When non-crystalline iron-cobalt-boron (84 at.% Fe, 6 at.% Co and 10 at.% B) is calculated with r²SCAN (remark: a learned potential made the glass), the harmonic heat capacity at 500 K is 0.464 J/g·K and the harmonic heat capacity at 600 K is 0.470 J/g·K. We ran r²SCAN on non-crystalline cobalt-tantalum-boron (77 at.% Co, 12 at.% Ta and 11 at.% B) (remark: a learned potential made the glass) and found that its harmonic heat capacity at 500 K is 0.350 J/g·K and its harmonic heat capacity at 600 K is 0.354 J/g·K.